crystal & space group & system & functional & magnetic moment per atom [μB/atom] \\
\hline
Na3CrH6 & C2/m & -1.5% biaxial strain in the (001) plane & TM & 0.1 \\